A surface O atom (bonded to H and 3 La; donating an H bond to O; 0.8 Å below the adsorbate-free surface's top heavy atom) beside reacted HCOOH (split into CHO2 (on La) and H (on O)) on hydroxylated hexagonal La2O3(0001) with a surface OH concentration of 10.0 × 10¹⁴ cm⁻² (coverage = 0.83/nm2) was studied in r2SCAN+rVV10 (remark: one of several forms of this termination; the surface is metastable, as it has a lower form; other products may be lower), where its d(O–H) equals 1.00 Å, its shortest O–La bond length equals 2.41 Å, its longest O–La bond length equals 2.51 Å and its H···O distance of the donated hydrogen bond equals 1.67 Å.